Computed values

Calculations on the (010) surface of CdSb in Pbca (8.3 Å film) with DFT (r2SCAN) yield a surface energy of 0.40 J/m2.
With AM05, we obtain for the (11-20) surface of Cd2SSe in P3m1 (4.2 Å film) a surface energy of 0.26 J/m2.
Calculations on fluorite-type nickel disilicide(111) surface (12.4 Å thin film) with DFT (PBEsol) yield a surface energy of 1.20 J/m2.
With DFT (PBEsol), we obtain for the (001) surface plane of ruthenium dioxide (RuO2) in P4_2/mnm, tetragonal (4.6 Å thin film) a surface energy of 2.30 J/m2.
With PET-OMat-S (machine-learned potential), we obtain for ZrGeSi(110) surface in F222, orthorhombic (8.9 Å thin film) a surface energy of 1.72 J/m2.
With PET-OMat-S (machine-learned potential), we obtain for C16 Zr2Ni(101) surface in I4/mcm, tetragonal (6.1 Å thin film) a surface energy of 1.64 J/m2.
Calculations on CoRu(001) surface in Cmcm, orthorhombic (5.9 Å thin film) with DFT (PBEsol) yield a surface energy of 3.04 J/m2.
Calculations on the (111) surface plane of dibarium silicide (Ba2Si) in Fm-3m, cubic (18.5 Å thin film) with DFT (PBE) (remark: doubtful: it includes the strain energy of another functional's geometry) yield a surface energy of 0.32 J/m2.
Calculations on HfTaNbC3(010) surface in Imm2, orthorhombic (9.0 Å thin film) with PET-OMat-S (machine-learned potential) yield a surface energy of 1.31 J/m2.
Calculations on the (11-20) surface of NiAuSn2 in P-3m1 (12.5 Å film) with DFT (PBEsol) (remark: doubtful: it includes the strain energy of another functional's geometry) yield a surface energy of 1.07 J/m2.
With DFT (PBE), we obtain for the (100) surface of Fe2Co5 in C2/m (11.8 Å film) a surface energy of 2.67 J/m2.
With DFT (PBEsol), we obtain for rutile-type molybdenum dioxide(001) surface (4.0 Å thin film) a surface energy of 1.69 J/m2.